dissociation of adsorbed CNH2 into adsorbed CNH and H on Mo(321) by harmonic transition-state theory on optB88-vdW//rev-vdW-DF2 (remark: the same calculation in rev-vdW-DF2 missed its lab check on barriers) → log10 of the forward rate coefficient in s⁻¹ at 200 °C 5.2, log10 of the forward rate coefficient in s⁻¹ at 300 °C 6.7, log10 of the forward rate coefficient in s⁻¹ at 400 °C 7.8, base-10 logarithm of the per-site reverse rate constant in s⁻¹ at 300 °C and unit coverages -1.4